First-principles data

crystal	system	functional	remark	(0/-1) charge transition level above the a-ZrO2 VBM [eV]
defect complex of an oxygen vacancy and an added hydrogen atom near the a-ZrO2/a-Al2O3 heterointerface	0.1 angstroms inside the Al2O3 (amorphous) from interface 1	hybrid DFT (HSE06)	one site in one model; the glass itself may hold the carrier; this method missed its lab check	4.65